First-principles data

Formula	System	Functional	Remark	Result
amorphous Al2O3 film surface with an areal OH density of 7.2/nm²	reaction PH2(tBu) → PH(tBu)* + H* (PH2(tBu) = (tert-butyl)phosphine), surface cell area 1.11 nm²	r2SCAN+rVV10	one patch of a glass that a learned potential made; the slab has a lower form	dTS(P–O) of the bond formed in the reaction 1.87 Å; dTS(H–Al) of the bond formed in the reaction 1.69 Å; dTS(P–H) of the bond cleaved in the reaction 1.85 Å; lower bound for the imaginary normal-mode frequency of the first-order saddle point 98 1/cm
amorphous HfO2 film surface with an areal OH density of 6.7/nm²	reaction PH3 → PH2* + H*, surface cell area 1.19 nm²	r2SCAN+rVV10	one patch of a glass that a learned potential made; other bonds change too	dTS(P–O) of the bond formed in the reaction 1.83 Å; dTS(H–Hf) of the bond formed in the reaction 2.14 Å; dTS(P–H) of the bond cleaved in the reaction 1.57 Å; lower bound for the imaginary normal-mode frequency of the first-order saddle point 355 1/cm